- Ru2Ga3 (I4/mmm): r²SCAN B0 192 GPa